Computed values

Within B3LYP-D4/C-PCM, the second intermediate in the aqueous cleavage of the Si-O bond of Si(NH2)(OH)2-OSiH3 (a cluster model of silicon oxynitride) by H3PO4 (3 further explicit waters, etchant at 1 mol/L, associative path; at this point: adduct) is found to have an internuclear distance of the scissile Si–O bond to the leaving group of 1.870 Å.